DFT results

According to rev-vdW-DF2//r²SCAN+rVV10, the reaction Ni* + 2 Hacnac(g) → Ni vacancy holding 2 H + Ni(acnac)2(g) (acnac = 4-iminopent-2-en-2-olate) at a top Ni atom (originally bonded to 5 O) on bare NiO(100) (1.38 nm² cell) (remark: r2SCAN+rVV10 missed its lab check on which materials etch) has an overall reaction energy, normalised to the number of atoms removed of -1.08 eV.
According to r²SCAN on r²SCAN+rVV10 geometries, an I atom (bonded to Si, and to Si of the surface) of intact adsorbed SiI4 on bare Si(100) in the p(2×2) buckled-dimer reconstruction (coverage 0.85 per nm²) (remark: at best metastable, as a reacted form is lower) has an initial-state Bader charge of I (no core hole) of -0.32 e, a Bader charge of I with the core hole (hole charge included) of 0.05 e and an adsorbate Bader electron gain in the core-hole state (overstates charge transfer) of 0.42.
According to transition-state theory on PBEsol, a single Mo adatom on one layer of pseudomorphic Rh on Cu(111) (remark: not checked against measurements; the added element's arrangement is assumed; the prefactor is assumed, and may be tenfold off) has an adatom hop rate per path along the easy diffusion direction at 25 °C of 5.3e+07 s⁻¹, an adatom hop rate per path along the easy diffusion direction at 100 °C of 6.9e+08 s⁻¹, an adatom hop rate per path along the easy diffusion direction at 250 °C of 1.4e+10 s⁻¹ and an adatom hop rate per path along the easy diffusion direction at 400 °C of 8e+10 s⁻¹.
According to ωB97M-V//PBE0-D3(BJ), gaseous W(PF3)4 has a ground-state spin multiplicity (2S+1) of 1.
According to one-shot HSE06 on r²SCAN+rVV10 orbitals and geometries, an m-ZrO$_{2}$ ($\bar{1}$11) slab in vacuum (P21/c, 6 cation layers) (bare, doped with 2 Y for Zr and 1 O vacancy per 44 Å² cell, dopants in the outermost cation layer) (remark: not checked against measurements) has an energy of solution of cubic bixbyite Y$_{2}$O$_{3}$ with formation of monoclinic ZrO$_{2}$ of -0.299 eV per Y.
According to r²SCAN-D4//ωB97X-D3(BJ), electron-attachment-induced PH$_{3}$ loss from gas-phase HfF$_{4}$(PH$_{3}$) giving HfF$_{4}$⁻ (remark: not checked against measurements) has a 0 K thermochemical limit for the reaction of -0.02 eV.
At the transition-state theory on ωB97M-V//r²SCAN+rVV10 level, the reaction N-H* + PH3 → N-PH2* + H2 on amorphous Si3N4 with 4.3 NH2 and 4.3 NH per nm² (1.16 nm² cell, gas at 10 Pa) (remark: r2SCAN+rVV10 missed its lab check on sticking probabilities; its edge-sharing tetrahedra may be unusually reactive; one patch of a glass that a learned potential made; the slab has a lower form) shows a log10(r$_{net}$ / s⁻¹) per site at 150 °C, competing reactions neglected of -25.4, a log10(r$_{net}$ / s⁻¹) per site at 250 °C, competing reactions neglected of -20.5, a log10(r$_{net}$ / s⁻¹) per site at 350 °C, competing reactions neglected of -17.1 and a log10(r$_{net}$ / s⁻¹) per site at 450 °C, competing reactions neglected of -14.7.
At the binary-encounter-Bethe (BEB) theory on Hartree-Fock orbitals with an ωB97M-V threshold level, gaseous As(OH) (name: hydroxoarsenic) (remark: not checked against measurements) shows a total ionization cross section at an incident electron energy of 10 eV of 0.235 Å², a total ionization cross section at an incident electron energy of 12 eV of 0.681 Å², a total ionization cross section at an incident electron energy of 15 eV of 1.36 Å², a total ionization cross section at an incident electron energy of 20 eV of 2.55 Å², a total ionization cross section at an incident electron energy of 30 eV of 4.18 Å² and a total ionization cross section at an incident electron energy of 50 eV of 5.37 Å².
At the ωB97X-D3(BJ) level, gaseous HiPr-amd⁺ (doublet, cation of: N,N'-diisopropylacetamidine) shows a bond length r(N-H) of 1.013 Å.
At the RPBE//rev-vdW-DF2 level, CH$_{3}$CHCH$_{2}$N(CH$_{3}$)CH$_{3}$* → CH$_{3}$N(CH$_{3}$)CH$_{2}$CHCH$_{2}$* + H* on the Al-terminated θ-CuAl$_{2}$(001) surface shows a barrier height from the adsorbed reactant to the transition state of 1.57 eV.
According to rev-vdW-DF2//r²SCAN+rVV10, tetrakis(dimethylamido)hafnium adsorbed on a full inhibitor layer of diethyl sulfide (bound by Et2S → C2H5S* + C2H5*; 2.5 per nm²), less one molecule per cell, on bare ruthenium(0001) (1.57 nm² cell) (remark: not checked against measurements) has an adsorption energy for molecular (undissociated) adsorption, negative if favourable of -1.02 eV.
According to r2SCAN meta-GGA, a-In-Ga-Zn-O (In:Ga:Zn = 1:4:1) containing an H_i defect (charge -1, as a hydroxyl whose O is bonded to Ga at 1.86 Å, In at 2.11 Å, with the next O 1.7 Å from H) (remark: a learned potential made the glass; this method's wavenumbers just missed their lab check) has an O-H stretching vibration wavenumber without anharmonic correction of 3167 cm-1, an O–H distance of 0.994 Å and a H Bader charge of 0.63 e.